Calculated properties

AlHI₂ adsorbed on the Al/Cu-terminated (001) surface of η2-CuAl, indexed with b < c < a by optB88-vdW//rev-vdW-DF2 (remark: the same calculation in rev-vdW-DF2 missed its lab check) → E_ads (negative if bound) -2.36 eV, formation energy E_f with respect to solid aluminum and gaseous HI and H₂ -4.00 eV
aluminium nitride, Na dopant on an Al site, charge +2, spin 1, about C3v symmetry, nucleus: N with 4 Al at 1.86 to 1.90 Å, 2.86 Å from the atom with the most spin, mean of 6 alike by HSE06 (remark: the ground state is unsure; may be spin-contaminated) → isotropic hyperfine parameter A_iso of ¹⁴N 1.78 MHz, nitrogen-14 anisotropic hyperfine parameter (A∥ − a)/2 1.50 MHz, ¹⁴N quadrupole coupling constant e²qQ/h 0.14 MHz, η_EFG 0.63, atomic spin population (Voronoi partitioning) 0.051 electrons, s-orbital spin population in the atom's PAW sphere 0.002 electrons
MoCl₅(py) → MoCl₅ + py in the gas phase, py: pyridine by PBE0-D3(BJ)//ωB97X-D3(BJ) (remark: not checked against measurements) → ΔE_diss(0 K) 1.12 eV
amorphous InGaZnO₄ with 6.9 OH/nm², band of the umbrella of CH3 bonded to Sn (2 modes per cell) at the reacting site after the step O-SnMe3* + H2O → O-SnMe2(OH)* + CH4 (earlier: SnMe4 binds at O-H and loses Me as CH4), lateral cell size 1.2 nm² by rev-vdW-DF2 (remark: such values missed their lab check in r2SCAN+rVV10; one small patch, and a learned potential made the glass; the product may have lower forms) → intensity-weighted mean harmonic frequency 1167 1/cm
the reaction CH3OH* → CH3* + OH* on Mo(110) precovered with 2.7 CH2CHCH2 per nm², 1.12 nm² cell by RPBE//rev-vdW-DF2 (remark: any barrier to entering the layer is left out; only an estimate, as no saddle converged) → energy of the activated complex relative to the reactant in the gas phase 0.93 eV
rutile titanium(IV) oxide, Mn dopant on a Ti site, charge +1, spin 2, about C1 symmetry, nucleus: Ti with 6 O at 1.91 to 2.07 Å, 2.92 Å from the atom with the most spin, mean of 2 alike by HSE06 (remark: not checked against measurements; a lower, rearranged state exists) → e²qQ/h of ⁴⁷Ti -22.7 MHz, η_EFG 0.11
molybdenum mononitride in Pnma, Pt in an interstitial position by PBEsol on r2SCAN geometries (remark: not checked against measurements; the perfect host can distort, which makes this less sure; it pushes an atom of N off its site) → solution energy of Pt relative to bulk Pt 7.88 eV
baddeleyite (zirconium(IV) oxide), Zn dopant on a Zr site, charge -1, spin 1/2, about C1 symmetry, nucleus: Zr with 7 O at 2.02 to 2.33 Å, 4.67 Å from the atom with the most spin by HSE06 (remark: this charge is never the stable one; the isotropic part is numerically unsure by about 3 MHz; the isotropic part lacks core polarization) → ⁹¹Zr principal hyperfine coupling constant of smallest magnitude -5.95 MHz, A(⁹¹Zr) principal value (middle in magnitude) -6.04 MHz, A(⁹¹Zr) principal value (largest in magnitude) -9.51 MHz
beta-trisilicon tetranitride, Ge dopant on a Si site next to a Hf dopant on a Si site, most favourable atomic arrangement for each defect charge by HSE06 (remark: not checked against measurements) → Ω_rel for q = -2 with E_F at the valence-band maximum 16.4 Å³, charge-state -2 relaxation volume, Fermi level pinned to the conduction band edge 12.0 Å³, formation energy shift per percent of tensile biaxial (001) strain, q = -2, at E_F = E_V -608 meV/%, dE_f/dε for uniaxial stress ∥ [100] (ε > 0 in tension, q = -2, E_F = E_VBM, min. over orientations) -268 meV/%, max ∂E_form/∂ε for [100] uniaxial stress, tension positive, maximum taken over orientations, charge state q = -2, ε_F = VBM -85 meV/%
amorphous HfO2 on amorphous InGaZnO4, Hf atom (bonded to 6 O at 2.02 to 2.35 Å; bonded to the added O; 0.5 Å into the amorphous HfO2 from the interface) at interstitial O (charge 0; 0.5 Å into the amorphous HfO2 from the interface) in a stack by r2SCAN ΔSCF on HSE06 geometries (remark: atoms' shifts narrowly missed their lab check; one small model of the interface; the frozen core made Hf's shifts 21% too large in test molecules) → Hf 4f chemical shift from the average binding energy in the bulk-like region of the amorphous HfO₂ in the absence of the defect 0.42 eV
h-BN in P63/mmc, Si on B's site, at the measured lattice, charge 0, spin 1/2, about C3v symmetry, nucleus: B with 3 N at 1.45 Å, 4.05 Å from the atom with the most spin, mean of 3 alike by PBEsol on HSE06 geometries → ¹¹B Fermi contact term A_iso -0.09 MHz, ¹¹B anisotropic hyperfine constant b (A∥ = a + 2b) 0.44 MHz, nuclear quadrupole coupling constant of ¹¹B 3.45 MHz, atomic spin population (Voronoi partitioning) 0.001 electrons
HCl* dissociation to Cl* + H* on Cl-precovered (11.4 nm⁻²) Al-terminated Al₃Ti(110), simulation cell of 1.4 nm² in the surface plane by harmonic transition-state theory on optB88-vdW//rev-vdW-DF2 (remark: the same calculation in rev-vdW-DF2 missed its lab check on clean surfaces' barriers; the surface itself rearranges; the layer rearranges into a lower form than its reference; an adsorbed state may be short-lived; the layer has a lower arrangement that the search missed; counts from the reactant's rearranged layer; the top may be too high, as its layer is in a higher form than the reactant's; may include a further rebuilding of the surface) → lg(k_fwd/s⁻¹) at 200 °C 6.0, lg(k_fwd/s⁻¹) at 300 °C 6.9, lg(k_fwd/s⁻¹) at 400 °C 7.5, base-10 logarithm of the per-site reverse rate constant in s⁻¹ at 300 °C and unit coverages 2.2
extra carbon atom in an interstitial position near the SiO₂/SiC(11̄00) boundary (4H polytype), 1.0 Å into the amorphous SiO2 from interface 1, bonded to 1 C + 1 O at charge +2, bonded to 1 O at charge -2, Fermi level at the VBM of 4H-SiC, against graphite by HISS (remark: one site in one model; includes a wider rearrangement of the stack; not checked against measurements) → ΔH_f (q = +2) -0.55 eV
TiAl thermal ALD (Ti(C₆H₆)₂ → Al(CH₃)₃ → H₂) on Al-terminated gamma-TiAl(110), doses: 10 Pa for 2 s then 100 Pa for 10 s then 100 Pa for 10 s, with 5 s purges by a mean-field microkinetic model on rev-vdW-DF2 (worse than guessing on published processes) (remark: this model missed its lab check; the model has no sink for the precursor's carbon, so any that stays limits growth; saturation is unsure, as dense layers rebuild the surface; no growth of TiAl, with solid TiC favoured; that may be false, as this functional puts deposition too far uphill) → net Al growth per cycle at 100 °C -0.014 atoms/nm², net Ti growth per cycle at 100 °C 0.00 atoms/nm²
O vacancy in the vicinity of the a-SiO₂/a-ZrO₂ interface, interface 2, depth 1.4 Å into a-SiO₂, CN(Si) = 2, CN(Zr) = 1 by TASK (remark: one site in one model; a metastable level in HSE06; the same calculation in HSE06 missed its lab check) → thermodynamic transition level ε(+2/+1) relative to the valence band maximum of amorphous ZrO₂ 3.45 eV, thermodynamic transition level ε(+1/0) relative to the valence band maximum of amorphous ZrO₂ 2.80 eV
amorphous HfOF₂, reaction Hf* + 4 F* + 4 H2(g) → Hf vacancy + HfH4(g) + 4 HF(g) at a top Hf atom (originally bonded to 6 F), lateral cell area of 1.39 nm² by HSE06-D3(BJ)//r2SCAN+rVV10 (remark: r2SCAN+rVV10 missed its lab check on which materials etch; one site of one small amorphous model) → overall reaction energy, normalised to the number of atoms removed 11.35 eV